Calculated properties

compound & symmetry & theory & E$_{form}$ [eV atom⁻¹] \\
\hline
CaB2TeO6 & P1 & DFT (r2SCAN) & -2.31 \\
Mg$_{2}$CrAu & P2$_{1}$/m, no. 11 & DFT (r2SCAN) & -0.33 \\
Cu$_{4}$MgO$_{3}$ & Ima2, no. 46 & DFT (r2SCAN) & -1.01 \\
GaNbMoO$_{7}$ & P-1, no. 2 & r²SCAN+rVV10 & -2.40 \\